formula; space group; theory; energy of mixing from BAl4PSb4 and BAl4PAs4 in the R3m structure [meV/atom]
B2Al8P2Sb7As; Pm; PBEsol; -6.311